Calculated properties

* a-InGaZnO4 (low density, 4.75 g/cc), hydroxyl's O at interstitial H (charge +1): r²SCAN with half a core hole (remark: such values missed their lab check; a learned potential made the glass; some sites aren't minima in HSE06; some sites include a lasting rearrangement of the glass) ⟨E_onset⟩ of the O K edge (mean of 33 sites, σ_abs = 0.25 Mb, broadening 1 eV, aligned to exp. ZnO peak) 533.64 eV, minimum O K-edge absorption onset over 33 sites (cross-section threshold 0.25 Mb, 1 eV broadening, calibrated to the measured ZnO peak) 532.46 eV, maximum O K-edge absorption onset over 33 sites (cross-section threshold 0.25 Mb, 1 eV broadening, calibrated to the measured ZnO peak) 535.02 eV, 1σ spread in the O K-edge onset energy across 33 sites 0.54 eV, O K-edge absorption onset averaged over the 4 sites bonded to 1 Ga and 1 Zn (0.25 Mb threshold, 1 eV broadening, calibrated to the measured ZnO peak) 534.00 eV, mean O K-edge NEXAFS onset of the 4 sites having 2 In as bonded neighbours (threshold of 0.25 Mb, spectra broadened by 1 eV and calibrated to the experimental peak of ZnO) 533.03 eV
* amorphous indium zinc oxide with an atomic In:Zn ratio of 1:5, O atom (neighbours Zn at 1.96 Å (which has 4 O), Zn at 1.97 Å (4 O), Zn at 2.08 Å (4 O), Zn at 2.18 Å (3 O); 2.72 Å from the defect) at an O vacancy (charge 0; the missing O was bonded to 4 Zn; nearest metals Zn at 1.4 Å, Zn at 1.7 Å, Zn at 2.1 Å, Zn at 2.5 Å and Zn at 3.6 Å), 1 eV smearing, energy calibration from the experimental ZnO peak position: LAK with a full core hole on r²SCAN geometries (remark: such values missed their lab check; a learned potential made the glass) O K-edge absorption onset at a cross section of 0.25 Mb 531.55 eV, centroid energy of the O K-edge absorption spectrum between 528 and 548 eV 538.24 eV, location of the 1st of 2 maxima in the O K-edge absorption cross-section 533.8 eV, O K-edge XAS peak position (peak 2 of 2) 542.6 eV
* amorphous In-Zn oxide (In:Zn = 5:1), O atom (neighbours Zn at 1.99 Å (which has 4 O), In at 2.17 Å (6 O), In at 2.22 Å (5 O), In at 2.23 Å (6 O)), defect-free, quenched sample 3, 1 eV broadening, energy scale calibrated to ZnO's measured peak: r²SCAN with half a core hole (remark: such values missed their lab check; a learned potential made the glass) O K-edge absorption onset at a cross section of 0.25 Mb 531.46 eV, centroid energy of the O K-edge absorption spectrum between 528 and 548 eV 538.38 eV, location of the 1st of 2 maxima in the O K-edge absorption cross-section 534.1 eV, O K-edge XAS peak position (peak 2 of 2) 538.5 eV
* amorphous phase of In-Ga-Zn-O with 1:3:2 cation stoichiometry, O atom (of a hydroxyl; neighbours Zn at 2.08 Å (which has 4 O), Zn at 2.08 Å (4 O), In at 2.17 Å (6 O); H at 0.987 Å; 0.99 Å from the defect) at interstitial H (charge +1; as a hydroxyl; nearest metals Zn at 2.5 Å, Zn at 2.5 Å, In at 2.6 Å, In at 2.7 Å and In at 2.8 Å), 1 eV smearing, energy calibration from the experimental ZnO peak position: r²SCAN with a full core hole (remark: such values missed their lab check; a learned potential made the glass) O K-edge absorption onset at a cross section of 0.25 Mb 533.82 eV, centroid energy of the O K-edge absorption spectrum between 528 and 548 eV 539.16 eV, location of the 1st of 2 maxima in the O K-edge absorption cross-section 536.7 eV, O K-edge XAS peak position (peak 2 of 2) 538.4 eV